Calculated properties

Sr$_2$PbSiCl$_2$ (C2/c, monoclinic) by HISS -> highest zone-centre vibration of the computed cell 337.0 cm⁻¹
PtPd$_2$Tl (C2/m, monoclinic) by MACE-MPA-0 (machine-learned potential) -> highest zone-centre vibration of the computed cell 157.5 cm⁻¹
KMgBi (P4/nmm, tetragonal) by PET-MAD-S 1.6 (machine-learned potential) -> highest zone-centre vibration of the computed cell 259.9 cm⁻¹
Be4TeO3 (Amm2) by PBEsol -> highest zone-centre vibration of the computed cell 897.2 cm⁻¹
ordered Si$_{0.5}$Ge$_{0.5}$ (Pmna, orthorhombic) by PET-OMat-S (machine-learned potential) -> highest zone-centre vibration of the computed cell 480.0 cm⁻¹
BaMg$_2$SeS$_2$ (Immm, orthorhombic) by PBEsol -> highest zone-centre vibration of the computed cell 316.2 cm⁻¹, energy of mixing from BaMg2S3 and BaMg2Se3 in the Immm structure -9.398 meV/atom
gadolinium oxide (R$\bar{3}$c, rhombohedral) by r²SCAN -> highest zone-centre vibration of the computed cell 568.2 cm⁻¹, largest spin moment on one atom 6.914 μB
La$_3$Tl$_2$Al (C2/m, monoclinic) by PET-OMat-S (machine-learned potential) -> highest zone-centre vibration of the computed cell 191.3 cm⁻¹
Ba$_3$SrNb$_2$O$_9$ (P$\bar{3}$m1, trigonal) by PBEsol -> highest zone-centre vibration of the computed cell 819.6 cm⁻¹
lead(IV) sulfide (Pnnm, orthorhombic) by HSE06 -> highest zone-centre vibration of the computed cell 512.5 cm⁻¹
KRbMg$_2$Sb$_2$ (P4mm, tetragonal) by r²SCAN -> highest zone-centre vibration of the computed cell 271.1 cm⁻¹
CsNaLiF$_3$ (I4mm, tetragonal) by r²SCAN -> highest zone-centre vibration of the computed cell 481.0 cm⁻¹
Al$_4$Te$_3$SeAt$_4$ (P1, triclinic) by rVV10 -> highest zone-centre vibration of the computed cell 362.7 cm⁻¹, energy of mixing from AlSeAt and AlTeAt in the C2/m structure 4.826 meV/atom
MgZnSi2P4 (Cm) by r²SCAN -> highest zone-centre vibration of the computed cell 507.1 cm⁻¹, energy of mixing from MgSiP2 and ZnSiP2 in the Cm structure 11.96 meV/atom
B2 AlCo (Pm$\bar{3}$m, cubic) by PET-OMat-S (machine-learned potential) -> highest zone-centre vibration of the computed cell 382.9 cm⁻¹
diphosphorus trisulfide (P$\bar{1}$, triclinic), using the As$_2$S$_3$ cell parameters by PET-OMat-S+D3(BJ) (machine-learned potential) -> highest zone-centre vibration of the computed cell 475.1 cm⁻¹
Sr3CaHg2Ge2 (P-4m2) by LDA -> highest zone-centre vibration of the computed cell 172.3 cm⁻¹, energy of mixing from Sr2HgGe and Ca2HgGe in the Fm-3m structure 8.197 meV/atom
Na$_2$Ca$_2$AsP (P$\bar{4}$m2, tetragonal) by PBEsol -> highest zone-centre vibration of the computed cell 249.1 cm⁻¹, energy of mixing from NaCaP and NaCaAs in the F-43m structure 1.927 meV/atom
K3Br2ClF6 (C2/m) by PBEsol -> highest zone-centre vibration of the computed cell 460.4 cm⁻¹, energy of mixing from KClF2 and KBrF2 in the C2/m structure 1.071 meV/atom
Mg$_2$SnGeO$_6$ (C2/m, monoclinic) by MACE-MPA-0+D3(BJ) (machine-learned potential) -> highest zone-centre vibration of the computed cell 689.1 cm⁻¹
BaSrLaTaO$_6$ (Cm, monoclinic) by SevenNet-0 (machine-learned potential) -> highest zone-centre vibration of the computed cell 743.5 cm⁻¹
iodine monofluoride (Cmcm, orthorhombic) by HSE06+D3(BJ) -> highest zone-centre vibration of the computed cell 498.7 cm⁻¹
indium vanadate (I4$_1$/a, tetragonal) by r2SCAN+D3(BJ)-ATM -> highest zone-centre vibration of the computed cell 836.3 cm⁻¹
cesium metaphosphate (Immm, orthorhombic) by r²SCAN -> highest zone-centre vibration of the computed cell 1280 cm⁻¹